DFT results

crystal; symmetry; system; theory; remark; result
orthorhombic ordered AlAs₀.₇₅Sb₀.₂₅; Pmm2, #25; (100) plane strained biaxially by -1.6%; GGA-PBE; without LO-TO splitting; ω_max(Γ) 369 cm-1
orthorhombic CrNbO₂S₂; Cmmm, #65; -; MACE-MPA-0 (machine-learned potential); -; volume per atom 15.4 A^3/atom
AgCrSSe; R3m; +1% uniaxial strain along [0001]; LDA+U; -; magnetization M 0.75 μB per atom
monoclinic hafnium cobalt nickel silicide (HfCoNi₂Si₄); Pm, #6; pressurized to 5 GPa; GGA-PBEsol; -; volume per atom 12.5 A^3/atom